Computed values

At the HSE06 level, Pd_Cu in chalcostibite copper antimony disulfide (space group Pnma, #62) (1 of 8 replaced) shows a calculated widest gap in the density of states around E_F of 1.069 eV and a calculated electronic gap between occupied and empty levels of 0.000 eV. Experimentally, undoped CuSbS2 (Pnma) has a band gap of 1.5 eV (approximate).

According to WC, a (110)-oriented slab of AlOs (approximately 11 Å thick) has a D(E) averaged from about 0.2 eV below to about 0.2 eV above E_F of 0.890 states/eV per atom.

At the SCAN+rVV10 level, a sheet of Sb2SeTe2 (space group C2/m) (1 layer) shows an E_vac − E_VBM of 5.2 eV.

At the HSE06 level, AuLa₃S₆ (space group P-1, #2) shows a lattice parameter a of 4.561 Å, a unit-cell parameter b of 6.849 Å and a c-axis lattice parameter of 8.551 Å.

At the MS0 level, the (100) surface of LiAgSO4 (space group I-4) (5.1 Å film) shows an E_vac − E_VBM of 6.8 eV.

At the PBEsol level, the (110) facet of InZn₂Mg₃ (space group P4/mmm, #123) (film thickness 4.6 Å) shows a calculated energy gap of 0.0 eV.

According to r2SCAN, Mg_Sc (site 2 of 2) in Pd₅ZrSc₄ (space group P4/mmm, #123) (with 5% magnesium) has a D(E) averaged from about 0.4 eV below to about 0.4 eV above E_F of 0.734 states/eV per atom.

According to HISS, an isolated sheet of Pt₂TiHfSe₈ (space group C2, #5) (1L) has a calculated direct band gap of 1.732 eV.

According to r2SCAN, V₂K₂HF₃Cl₄ (space group Fmmm, #69) has a net magnetic moment μ of 0.3 μ_B/atom.

According to r2SCAN, InCuAgPd₂ (space group R3m, #160) has a D(E) averaged from about 0.2 eV below to about 0.2 eV above E_F of 0.400 states/eV per atom.

According to HSE06, neutral Alᵢ in AlGa₂P₃ (space group Cm, #8) (36-atom cell, μ_i = μ_i(pure element)) (remark: doubtful: it includes the strain energy of another functional's geometry) has a formation energy E_f of 4.6 eV.

According to r2SCAN, a neutral Ni-on-Cu antisite in Ni3CuO (space group Pm-3m) (40-atom cell) (remark: doubtful) has a net spin magnetic moment per cell of 4.918 Bohr magnetons.

At the HSE06 level, a neutral Ga vacancy (site 2 of 3) in In4Ga3Sb7 (space group Imm2) (28-atom cell, from the pure elements) (remark: doubtful: it includes the strain energy of another functional's geometry) shows a formation energy E_f of 3.0 eV.

According to PBEsol, V5B2C (space group I4/mcm) has a D(E) averaged from about 0.4 eV below to about 0.4 eV above E_F of 0.491 states/eV per atom.

According to r2SCAN, the (010) facet of In₂B₂PAs₃ (space group Cm, #8) (film thickness 5.6 Å) has a nearest-neighbor distance averaged over all atoms of 2.141 Å, a height difference between the highest and lowest nuclei in the film of 4.596 Å and a minimum nearest-neighbour distance of 1.876 Å.

According to r2SCAN, the (001) facet of CuV₄Te₈ (space group F-43m, #216) (film thickness 5.4 Å) has a D(E) averaged from about 0.2 eV below to about 0.2 eV above E_F of 0.526 states/eV per atom, a spin polarisation in the vicinity of the Fermi level of 23.55 % and a largest atomic spin magnetic moment of 1.866 Bohr magnetons.

According to r2SCAN, the (100) facet of perovskite gadolinium chromite (film thickness 11.0 Å) (remark: not the ground state) has an E_vac − E_VBM of 4.6 eV.

According to r²SCAN+D3(BJ), TaSe2 (space group R-3m) has a formation energy of -0.9 eV atom⁻¹.

At the HSE06 level, strontium peroxide (space group C2/c, #15) shows a minimum nearest-neighbour distance of 1.469 Å.

According to PBEsol, S_O (next to 2 Fe) in Fe₂ZrBa₃O₉ (space group P-3m1, #164) (with 11.1% sulfur) (remark: doubtful: the moment doesn't fit the electron count, so bands are partly filled on this k-mesh) has a net spin magnetic moment per cell of 7.506 Bohr magnetons and a largest atomic spin magnetic moment of 2.911 Bohr magnetons.

At the r²SCAN+D3(BJ) level, a sheet of Sb4STe5 (space group Cm) (2 layers) shows an energy of cleavage of 0.3 J/m^2.

At the mTASK level, the (010) surface of Al3P2Sb (space group Imm2) (12.1 Å film) shows a calculated direct band gap of 1.805 eV.

According to LDA, neutral Zn_S in ZnCd₃STe₃ (space group Amm2, #38) (32-atom cell, μ_i = μ_i(pure element)) (remark: doubtful: it includes the strain energy of another functional's geometry) has a formation energy E_f of 3.1 eV.

At the r²SCAN+SOC level, a neutral C vacancy (next to 4 Nb and 2 V) in NbVC (space group C2/m) (36-atom cell, from the pure elements) (remark: doubtful: it includes the strain energy of another functional's geometry) shows a formation energy E_f of 2.8 eV.

According to r2SCAN, LaYRh2Ge4 (space group C2/m) has a unit-cell parameter b of 8.925 Å and a c-axis lattice parameter of 4.360 Å.

At the HISS level, the (001) facet of Rh₂MgSi (space group Cmcm, #63) (film thickness 10.5 Å) shows a D(E) averaged from about 0.2 eV below to about 0.2 eV above E_F of 0.306 states/eV per atom.

According to r2SCAN, Pb3Sn2SeTe4 (space group Imm2) has a calculated energy gap of 0.5 eV.

At the r2SCAN level, the (100) facet of RuCeSi₃ (space group I4mm, #107) (film thickness 10.4 Å) shows an E_vac − E_F of 4.1 eV.

According to optB88-vdW, RuSr₂LiO₆ (space group Fm-3m, #225) has a D(E) averaged from about 0.4 eV below to about 0.4 eV above E_F of 0.492 states/eV per atom.

At the HSE06 level, neutral V_Ba (next to 4 Ba and 4 Sr) in SrBa₃ (space group Cmcm, #63) (simulation box of 32 atoms) shows a D(E) averaged from about 0.4 eV below to about 0.4 eV above E_F of 1.297 states/eV per atom.

According to HSE06, neutral V_Ca (12-fold site) in AgCa₅ (space group C2/m, #12) (36-atom simulation cell, Ca-rich chemical potentials) (remark: doubtful: it includes the strain energy of another functional's geometry) has a formation energy E_f of 1.0 eV.

At the HSE06 level, the (11-20) facet of potassium hexafluorophosphate (space group R-3, #148) (film thickness 3.7 Å) shows a calculated direct band gap of 9.356 eV.